compound  space group  system  functional  result
orthorhombic Pb₄S₂SeTe  #65  -  PBE  min. optical phonon freq. at Γ (imag. as negative) -60.15 1/cm
hcp Re  #194  under biaxial strain of +3% in the (11-20) plane  PBE  D(E) averaged from about 0.2 eV below to about 0.2 eV above EF 0.856 states/eV per atom; E(ε) − E(0) 53.76 meV/atom; average in-plane normal stress (+ tensile, − compressive) 18.37 GPa
Li8ZrO6  R-3  -  PBE  static dielectric constant κ 15
monoclinic Hg₂Se₃TeZn₂  #6  ε_[100] = -1.2%, uniaxial  PBEsol  E(ε) − E(0) 0.918 meV/atom; uniaxial normal stress (compression negative) -0.911 GPa
rhombohedral NRuSiZr  #160  -  LDA  formation energy from the elements -0.6 eV atom⁻¹
tetragonal HfO₈Si₂Sn  #119  -  WC  formation energy from the elements -2.8 eV atom⁻¹
monoclinic O₈TiV₃  #8  under biaxial strain of -2.4% in the (001) plane  PBEsol  net spin moment 0.2 μ_B/atom
cubic O₆SnSr₂Ti  #225  under biaxial strain of -1% in the (001) plane  PET-MAD-S 1.6 (machine-learned potential)  E(ε) − E(0) 3.016 meV/atom; average in-plane normal stress (+ tensile, − compressive) -3.861 GPa
trigonal B₂Ga₃InP₆  #156  -  HSE06@PBE  theoretical min. direct gap 0.887 eV
high quartz (O₂Si)  -  under biaxial strain of +3% in the (10-10) plane  BKS (force field)  E(ε) − E(0) 17.90 meV/atom; average in-plane normal stress (+ tensile, − compressive) 6.915 GPa
Sn3GeO8  Pmmm  -  SevenNet-0 (machine-learned potential)  average volume per atom 12 Å³/atom
monoclinic GeSi₂Sn  #8  under biaxial strain of -1% in the (001) plane  PBEsol  longest center-to-vertex distance in the Ge coordination polyhedron 2.642 angstrom; out-of-plane strain ε⊥ for the (001) orientation 0.419 %
orthorhombic NbO₅Ta  #25  -  PBE  longest center-to-vertex distance in the Nb coordination polyhedron 2.228 angstrom
rhombohedral AuPd  #166  under biaxial strain of +1.5% in the (10-10) plane  PBE  average volume per atom 17 Å³/atom
HfZrTi2Se8  Pm  -  MACE-MPA-0 (machine-learned potential)  formation energy from the elements -1.1 eV atom⁻¹
tetragonal C₂HfN₃Zr₄  #139  -  r2SCAN  average volume per atom 12 Å³/atom